Computed values

one F atom in Pd(111) (substitutional site, top surface layer), structural relaxation displaces fluorine from the site / r²SCAN+rVV10 on rescaled rev-vdW-DF2 geometries (remark: the same calculation in rev-vdW-DF2 missed its lab check on pure metals) / substitution energy (F taken from gaseous HF minus ½ H2, Pd returned to solid Pd) 1.08 eV / segregation energy (from the like site 4.5 Å deep, negative if this site is favored) -1.49 eV
CaPtIn in Pnma, r2SCAN cell and atomic positions, with c > a > b / LAK / mean Fermi velocity 6.70 ×10⁵ m/s
hydrogenation of the surface acac ligand to Hacac* by N2H4*, leaving NH2NH*, on Rh(211), Hacac: acetylacetone (enol), acac: acetylacetonate / r²SCAN+rVV10//rev-vdW-DF2 (remark: not checked against measurements; the slab's lower magnetic state isn't used) / reaction energy (each species adsorbed separately) -0.12 eV
bare (010) surface of NiSi (space group Pnma, b < a and b < c), C atom (bonded to O and 2 C, and to Si of the surface) of intact adsorbed hexafluoroacetylacetone (enol), coverage = 0.89/nm2 / r²SCAN+rVV10 (remark: the thin slab distorts; the surface is metastable, as it has a lower form) / bond length C-O 1.49 Å / shortest bond length C-C 1.50 Å / longest bond length C-C 1.53 Å / bond length C-Si (to the surface) 2.08 Å / height above the adsorbate-free surface's top heavy atom 1.7 Å